Calculated properties

We ran r²SCAN on hexagonal Laves phase zirconium dialuminide and found that its L* is 78, its CIELAB a* (+ red, − green) is 0.00, its b* coordinate in CIELAB colour space is 0.00 and its C*_ab is 1.
We ran r²SCAN on Ta5Mo4Pt [P4/mmm] and found that its L* is 80, its CIELAB a* (+ red, − green) is 2, its b* coordinate in CIELAB colour space is 5 and its C*_ab is 5.
When Ba2RhO4 [I4/mmm] is calculated with r²SCAN, the L* is 48, the CIELAB a* (+ red, − green) is 9, the b* coordinate in CIELAB colour space is 3 and the C*_ab is 9.
We ran r²SCAN on NaNi4P3 [P4/mmm] and found that its L* is 70, its CIELAB a* (+ red, − green) is 13, its b* coordinate in CIELAB colour space is 3 and its C*_ab is 13.
We ran r2SCAN+rVV10 on Ca4La2Sb3O2 [I4/mmm] and found that its L* is 64, its CIELAB a* (+ red, − green) is -6, its b* coordinate in CIELAB colour space is 0.00 and its C*_ab is 6.
We ran r²SCAN on V3S [I-42m] and found that its L* is 83, its CIELAB a* (+ red, − green) is 0.00, its b* coordinate in CIELAB colour space is 2 and its C*_ab is 2.
We ran r²SCAN on La2Co2Sn2C [C2/m] and found that its L* is 73, its CIELAB a* (+ red, − green) is 0.00, its b* coordinate in CIELAB colour space is 2 and its C*_ab is 2.
When CoNi2AgN [P4/mmm] is calculated with r²SCAN, the L* is 72, the CIELAB a* (+ red, − green) is 5, the b* coordinate in CIELAB colour space is 3 and the C*_ab is 6.
We ran r²SCAN on AuInGa3 [P21/m] and found that its L* is 92, its CIELAB a* (+ red, − green) is 0.00, its b* coordinate in CIELAB colour space is 0.00 and its C*_ab is 0.00.
We ran r2SCAN+rVV10 on Sr3CaY3Te8 [R-3m] and found that its L* is 55, its CIELAB a* (+ red, − green) is 3, its b* coordinate in CIELAB colour space is -13 and its C*_ab is 14.
When YMgFe4 [F-43m] is calculated with r²SCAN, the L* is 79, the CIELAB a* (+ red, − green) is 2, the b* coordinate in CIELAB colour space is 3 and the C*_ab is 3.
We ran r²SCAN on ZrIrSn [P-62c] and found that its L* is 77, its CIELAB a* (+ red, − green) is -2, its b* coordinate in CIELAB colour space is 5 and its C*_ab is 5.
When SrPtAs2 [Cmcm] is calculated with r²SCAN, the L* is 74, the CIELAB a* (+ red, − green) is 1, the b* coordinate in CIELAB colour space is 10 and the C*_ab is 10.
We ran r²SCAN on Ta3Nb3Rh2 [Pmm2] and found that its L* is 85, its CIELAB a* (+ red, − green) is -2, its b* coordinate in CIELAB colour space is 0.00 and its C*_ab is 2.
We ran r²SCAN on Sc3NiAl2 [P4/mmm] and found that its L* is 77, its CIELAB a* (+ red, − green) is -2, its b* coordinate in CIELAB colour space is 4 and its C*_ab is 4.
We ran r²SCAN on Sr3IrGa [Pmmn] and found that its L* is 71, its CIELAB a* (+ red, − green) is 4, its b* coordinate in CIELAB colour space is 1 and its C*_ab is 5.